DFT results

Task: estimate the ωB97M-V//ωB97X-D3(BJ) result for the gas-phase reaction HfCp2Cl2 + cyclo[CH2SiH2CH2SiH2] → Hf(CH2SiH2CH2SiH2(cyclo[CHCHCHCHCH]))CpCl2 (second reactant: a molecular model of a carbosilane ring of two Si; surface modeled: a low-k organosilicate) (remark: not checked against measurements; another of the model's groups binds in the highest saddle, which may lie too low).
Answer: Δ‡H at 298 K (singlet PES, referenced to separated reactants) 205.2 kJ mol⁻¹